Simulation summary

At the ωB97M-V/SMD//B3LYP-D4 with no outer waters and a literature proton hydration energy level, the aqueous half-reaction [GeF2(OH)2(H2O)2] + 2 e⁻ ⇌ [GeOF2]²⁻ + 3 H2O (remark: this method missed its lab check; the method's mean absolute error on like measurements is 0.49 V) shows a standard electrode potential relative to the standard hydrogen electrode (SHE) of -0.73 V.
According to transition-state theory on r2SCAN+rVV10, a single Zn adatom on Cu(111) (remark: this method missed its lab check on barriers; only a scale, as the barrier is under 3 kT) has a k_hop per path along the easiest direction (T = 25 °C) of 1.9e+11 s⁻¹, a k_hop per path along the easiest direction (T = 100 °C) of 2.9e+11 s⁻¹, a k_hop per path along the easiest direction (T = 250 °C) of 4.7e+11 s⁻¹ and a k_hop per path along the easiest direction (T = 400 °C) of 6.2e+11 s⁻¹.
At the r2SCAN molecular dynamics level, the recoil ejection of Hf from the surface of amorphous HfO2 with 6.7 OH per nm², then modified (OH replaced by Cl: 1.7 per nm²) (kick along the outward normal to the Hf atom, which has 6 Hf-O and 1 Hf-Cl bonds to the surface and lies 3.57 Å below the highest atom, 1.19 nm² cell at 0 K) (remark: not checked against measurements; may be off, as the trajectory didn't conserve energy well; may be lower, as a weaker kick's trajectory was cut short; it passes close to another atom; a learned potential made the glass) shows a threshold recoil energy for ejection of Hf as HfCl(OH)3 of 12.3 eV.
According to LDA on r2SCAN+rVV10 geometries, a shorted capacitor of polar (Pca21) ZrO2 (111) between Ru(0001) electrodes (6 cation planes thick, hcp Ru strained to fit the film, abrupt single-domain model, polarization counted from cubic fluorite, with 1 O added for each outermost cation at its top interface, polarized toward the top interface) (remark: not checked against measurements; includes any change in the interface's reconstruction) has an uncorrected change in energy on oxygen uptake by the stoichiometric interface, with O2 at 0 K as reference of -2.93 eV per O added.
At the HSE06 level, a germanium-for-aluminum substitution complexed with a chlorine-for-oxygen substitution (Ge_Al–Cl_O) in alpha-Al2O3 (charge -1, spin 1/2, about C1 symmetry, nucleus: Al with 5 O at 1.80 to 1.99 Å and 1 Cl at 2.12 Å, 4.4 Å from the atom with the most spin) (remark: the isotropic part lacks core polarization) shows a smallest-magnitude principal value of the ²⁷Al hyperfine tensor of 14.2 MHz, an intermediate-magnitude principal value of the ²⁷Al hyperfine tensor of 14.4 MHz and an aluminum-27 A-tensor principal value with the largest magnitude of 17.7 MHz.
According to RPBE, migration of the complex of substitutional Cl and a vacancy on Al sites along the Σ3 (111) symmetric tilt grain boundary about [1-10] in CsCl-structured IrAl (remark: not checked against measurements) has an E_segr vs the same defect in bulk IrAl (<0 = bound) of -0.14 eV.
At the r2SCAN+rVV10 level, the band of the torsion of OH bonded to Si (mixed with the Si-O stretch of OH bonded to Hf and Si; bend of OH bonded to Hf; one mode per cell) at the reacting site before the step O-HfCl2(OH)* + H2O → O-HfCl(OH)2* + HCl (earlier: HfCl4 binds at O-H and loses Cl as HCl, then H2O replaces the grafted group's Cl with OH, releasing HCl) on low-cristobalite SiO2(101) (single-silanol coverage: 4.9 nm⁻²) (supercell cross-section 1.6 nm²) (remark: such values missed their lab check in r2SCAN+rVV10) shows a harm. freq. of 814 cm^-1.
According to HSE06, a magnesium-for-aluminum substitution complexed with a lithium-for-aluminum substitution (Mg_Al–Li_Al) in wurtzite AlN [P63mc, hexagonal] (charge 0, spin 3/2, about Cs symmetry, nucleus: Al with 4 N at 1.87 to 1.89 Å, 3.74 Å from the atom with the most spin, mean of 2 alike) (remark: the isotropic part lacks core polarization) has a smallest-magnitude principal value of the ²⁷Al hyperfine tensor of -8.16 MHz, an intermediate-magnitude principal value of the ²⁷Al hyperfine tensor of -9.17 MHz and an aluminum-27 A-tensor principal value with the largest magnitude of -9.31 MHz.
According to rev-vdW-DF2, H2O on PF3/Mo(110) at a precoverage of 3.6 PF3/nm² (cell cross-section 1.12 nm^2) (remark: this method missed its lab check on clean surfaces) has an adsorption energy E_ads (negative = bound) of -1.05 eV and a ΔE_ads relative to the clean surface (positive = weaker adsorption) of -0.37 eV.
At the r2SCAN level, an O atom (bonded to 4 Zn; 3.53 Å from the defect) at an O vacancy (charge +2; the missing O was bonded to 2 Ga and 2 Zn; nearest metals Zn at 2.1 Å, Ga at 2.5 Å, Ga at 2.6 Å, Ga at 2.6 Å and Zn at 2.7 Å) in amorphous Ga-Zn oxide (Ga:Zn = 1:2) (remark: not checked against measurements; a learned potential made the glass; without the cell's charged background, about 0.2 eV higher per unit of positive charge; with the core hole its sign may differ) shows an initial-state O 1s core-level binding energy shift relative to the O average in the defect-free film of 0.08 eV and an initial-state chemical shift of the O 1s XPS binding energy from the same atom's defect-free value of 0.15 eV.
According to HSE06 on r2SCAN geometries, an O atom (bonded to 2 Ga and 1 Zn; 3.37 Å from the defect) at an O vacancy holding one H (charge +1; as H on metal; the missing O was bonded to 1 Ga and 3 Zn; nearest metals Zn at 1.9 Å, Zn at 1.9 Å, Ga at 2.0 Å, Zn at 2.4 Å and Zn at 3.7 Å) in amorphous gallium-zinc oxide (1:1 Ga:Zn) (remark: such values missed their lab check; a learned potential made the glass) has a C_Q(¹⁷O) of 5.05 MHz.
At the optB88-vdW//rev-vdW-DF2 level, Si2H6 adsorbed on Si-terminated IrSi(011) (axes b < a < c) precovered with 4.4 PF3 per nm² (cell cross-section 1.57 nm^2) (remark: the same calculation in rev-vdW-DF2 missed its lab check on clean surfaces; an adsorbed state may be short-lived; it may split as it lands; it binds differently on the clean surface) shows a ΔE_ads relative to the clean surface (positive = weaker adsorption) of -0.01 eV.
At the optB88-vdW//rev-vdW-DF2 level, the reaction Ir(MeCp)(cod)* → Ir(cyclo[CCH2CH2CHCHCH2CH2CH])(MeCp)* + H* on Ir(211) precovered with 7.7 CO per nm² (1.82 nm² cell, cod: 1,5-cyclooctadiene) (remark: the same calculation in rev-vdW-DF2 missed its lab check on clean surfaces' barriers) shows an Ea from the adsorbed reactant of 1.29 eV and an energy of the activated complex relative to the reactant in the gas phase of -0.12 eV.
At the HISS level, interstitial Ga near the amorphous-SiO2-on-amorphous-InGaZnO4 interface (model 2) (7.0 Å into the amorphous InGaZnO4 from interface 2, bonded to 4 O at charge +3) (remark: one site in one model; shallow levels aren't counted; includes a wider rearrangement of the stack; the defect moves or rebonds away from this site) shows a thermodynamically stable charge state for all Fermi levels in the gap of amorphous InGaZnO4 of 3 e.
According to r2SCAN, the fluorine interstitial (F_i) in niobium carbide (NbC) [Fm-3m, cubic] (energetically most favorable site, F dislodges C and takes its place, 6 Nb and 4 C around F, host C moved off regular sites) has a Bader charge on F of -0.89 e and a QTAIM atomic basin volume of F of 9.7 Å³.
According to DD-RSH-CAM, a lead-for-aluminum substitution (Pb_Al) in Al2SbAs [P-4m2, tetragonal] (ordered alloy) (remark: this method missed its lab check) has a q_max (stable charge states) of 1 e.
According to rev-vdW-DF2, the reaction Cu(iPr-amd)* → Cu(CH3CH(CH2)NC(CH3)NCH(CH3)CH3)* + H* on Al-terminated θ-CuAl2(001) precovered with 16.4 H per nm² (1.83 nm² cell, iPr-amd: N,N'-diisopropylacetamidinate) (remark: the surface itself rearranges; the layer rearranges into a higher form than its reference, and a lower one may exist; may include a further rebuilding of the surface) has a breaking C-H bond distance at the TS of 1.60 angstrom, an absolute value of the transition-state imaginary frequency, frozen slab of 1060 cm^-1, a q_ads(TS), net Bader charge of -1.19 e and a ZPE correction to Ea,fwd of -0.17 eV.
According to r2SCAN+rVV10, a shorted PbTiO3-based FeCAP (P4mm phase, (001) orientation) with Cu(001) electrodes (tFE = 16 cation layers, TiO2 bottom termination, PbO top termination, fcc Cu strained to the FE lattice, sharp interfaces, single domain, P↑ (spontaneously flipped from P↓)) (remark: not checked against measurements; the electrode is strained by up to 8.7%; a band edge is near the Fermi level in r2SCAN+rVV10, so carriers may spill into the film) has an out-of-plane electric field E_film (negative if opposed to the polarization P) of -2.2 MV/cm.
At the ωB97X-D3(BJ) level, the reactant complex of the gas-phase protolysis Sc(acac)3 + HI → Sc(acac)2I + Hacac (singlet; Hacac: acetylacetone (enol), acac: acetylacetonate) shows a length of the Sc–O bond that is cleaved in the reaction of 2.11 angstrom, a Mayer bond order for the scandium–oxygen bond that undergoes cleavage in the reaction of 0.64, a length of the H–I bond that is cleaved in the reaction of 2.06 angstrom, a Mayer bond order for the hydrogen–iodine bond that undergoes cleavage in the reaction of 0.50, a d(Sc–I) for the bond formed by the reaction of 4.56 angstrom and a bond order (Mayer) of the Sc–I bond formed on going from reactants to products of 0.00.
According to ωB97M-V on a saddle from the learned potential OrbMol-v2, the gas-phase abstraction GeH4 + Br → GeH3 + HBr (remark: not checked against measurements; DFT didn't confirm this saddle) has a TS electronic energy relative to isolated reactants (doublet surface) of -12.5 kJ/mol.
According to rev-vdW-DF2, CoH(PF3)4 adsorbed on the Cl-precovered (6.4 nm⁻²), Co/Si-terminated CoSi(100) surface (cell cross-section 1.56 nm^2) (remark: this method missed its lab check on clean surfaces) has an adsorption energy E_ads (negative = bound) of -0.50 eV and a ΔE_ads relative to the clean surface (positive = weaker adsorption) of 0.21 eV.
At the HSE06-D3(BJ)//r2SCAN+rVV10 level, the reaction NH3(g) → NH2* + H* (dissociative adsorption; NH2 goes to the Ga atom and H to the N atom) at two bonded surface atoms (bare Ga and bare N) on clean GaN(10-10) with one Si atom substituted at the nearest same-type surface site not bonded to the reaction site (periodic surface cell, 1.32 nm²) (remark: not checked against measurements; the adsorbed state is at another site) shows an E_ads before reaction (negative = bound) of -1.97 eV.
At the PBEsol level, Ru [Fm-3m, cubic] ([110] tensile deformation with full transverse and shear relaxation) (remark: past the first instability in r2SCAN) shows a σ_true (tension, ε = 5%) of 21.6 GPa, a σ_true (tension, ε = 7.5%) of 29.7 GPa, a σ_true (tension, ε = 10%) of 35.5 GPa, a σ_true (tension, ε = 12.5%) of 39.4 GPa, a σ_true (tension, ε = 15%) of 40.9 GPa and a σ_true (tension, ε = 16.2%) of 40.8 GPa.
According to HSE06 on r2SCAN geometries, H interstitial at the Al-core 30° Shockley partial dislocation in aluminum arsenide (AlAs) [F-43m, cubic] (Burgers vector 1/6⟨112⟩, line along ⟨110⟩, glide plane (111), core structure: glide set, with its core atoms paired along the line, one defect per 16.1 Å of line) (remark: not checked against measurements) has a thermodynamically stable defect charge state at the core, midgap Fermi level of 1 e, a ground-state charge of the defect in bulk material away from the dislocation, EF at the middle of the band gap of -1 e and a Fermi level above the bulk VBM at which the defect in the bulk changes between charge states +1 and -1 of 1.04 eV.
At the r2SCAN with HSE06 band edges level, a rhenium-for-zirconium substitution (Re_Zr) in ferroelectric orthorhombic ZrO2 (at the chemical-potential limit giving the lowest formation energy, Δμ(Re) = 0 eV, Δμ(Zr) = -6.26 eV (elemental references)) (remark: an unsure finite-size correction; not checked against measurements) shows a formation energy in the -5 charge state with the Fermi level at the valence band maximum of 24.32 eV.
At the binary-encounter-Bethe (BEB) theory on G0W0 levels//ωB97X-D3(BJ) level, gaseous Si(iPr)4 (name: tetraisopropylsilane) (remark: this method missed its lab check) shows a total electron ionization (EI) cross-section maximum of 40.2 Å².
At the r2SCAN level, nickel silicide (NiSi) [Pnma, orthorhombic] (MnP-type phase, cell edges b < a < c, uniaxial strain ⊥ (001), laterally clamped) (remark: not well converged with the k-mesh, so an early peak may not be real; past the first instability in r2SCAN) shows a σ_true (tension, ε = 12%) of 20.0 GPa, a σ_true (tension, ε = 15%) of 21.3 GPa, a σ_true (tension, ε = 18%) of 21.8 GPa, a σ_true (tension, ε = 18.8%) of 21.9 GPa and a σ_true (tension, ε = 19.5%) of 22.1 GPa.
According to LAK on r2SCAN geometries, anatase TiO2 (I41/amd) with Sn/(Sn+Ti) = 6.25% (1.8×10²¹ cm⁻³) (neutral dopants arranged periodically, fixed undoped r2SCAN cell, without spin-orbit interaction) (remark: not checked against measurements) has a conduction electron group velocity as a fraction of the undoped band's at the filling level for one electron per dopant atom, corrected for folding by the dopant superlattice of 1.02, a Bloch spectral weight of the unfolded CB where EF would lie if each dopant donated one electron of 86 %, a proportion of conduction-band wavefunction weight on Sn sites at EF assuming one electron per dopant of 0.0 % and a replaced-atom character of the undoped conduction band at the energy corresponding to a filling of one electron per dopant of 6.0 %.
According to DD-r2SCAN, F on O's site next to a vacancy of Ga in β-Ga2O3 [C2/m] (on the Ga site with 4 O neighbours at a mean 1.84 Å and the O site with 3 Ga neighbours at a mean 1.91 Å, net spin 2 μB at charge 0 and 1 μB at charge -1) (remark: such values missed their lab check) has a Franck–Condon shift dFC in charge state 0, from the geometry of charge state -1 of 1.24 eV, a dimensionless Huang–Rhys coupling constant S for the defect relaxing in charge state 0 from its charge -1 geometry of 29, a 1D effective phonon energy ħΩ, charge 0, 0/-1 CCD of 37 meV, a Franck–Condon shift dFC in charge state -1, from the geometry of charge state 0 of 1.64 eV, a dimensionless Huang–Rhys coupling constant S for the defect relaxing in charge state -1 from its charge 0 geometry of 38 and a 1D effective phonon energy ħΩ, charge -1, 0/-1 CCD of 39 meV.
According to harmonic transition-state theory on optB88-vdW//rev-vdW-DF2, the reaction Ti(CH3)2Cp2* → Ti(CH3)2(Cp)* + (Cp)* on Si-terminated C54-TiSi2(111) precovered with 5.5 I per nm² (cell cross-section 1.82 nm^2) (remark: the same calculation in rev-vdW-DF2 missed its lab check on clean surfaces' barriers; DFT didn't follow the whole path; may be too fast, as any rise to the separated fragments isn't counted) has a log10 of the reactive sticking coefficient at 300 °C, neglecting site blocking by the layer of -10.7.
According to HSE06 ΔSCF on r2SCAN geometries, a Ga atom (neighbours O at 1.83, 1.88 and 1.88 Å; H at 1.63 Å; nearest metal Ga at 3.14 Å; 1.63 Å from the defect) at an O vacancy holding two H (charge 0; as two H on metals; the missing O was bonded to 2 In and 1 Ga; nearest metals In at 1.8 Å, Ga at 2.0 Å, In at 2.9 Å, Zn at 3.1 Å and In at 3.3 Å) in In-Ga-Zn oxide (amorphous, 3:1:1 metal atomic ratio) (remark: not checked against measurements; a learned potential made the glass; includes a lasting rearrangement of the glass) has a ΔBE(Ga 2p) relative to the Ga mean in the defect-free film of 0.44 eV.
According to r2SCAN, a Ga atom (with a share of the trapped electrons; neighbours O at 1.91, 1.92 and 1.95 Å; nearest metal In at 2.67 Å; 1.71 Å from the defect) at an O vacancy with one H 3.5 Å away (charge -1; as H on metal; the missing O was bonded to 1 In and 2 Ga; the metals nearest to the vacant site are In at 1.5 Å, Ga at 1.7 Å, In at 2.6 Å, Ga at 2.9 Å and Ga at 3.2 Å) in In-Ga-Zn oxide (amorphous, 1:2:1 metal atomic ratio) (remark: not checked against measurements; a learned potential made the glass; metals trap two of the electrons, and in HSE06 such forms are almost never as stable as charge +1; without the cell's charged background, about 0.2 eV higher per unit of positive charge; with the core hole its sign may differ) has an initial-state Ga 1s core-level binding energy shift relative to the Ga average in the defect-free film of -0.14 eV and an initial-state chemical shift of the Ga 1s XPS binding energy from the same atom's defect-free value of -0.19 eV.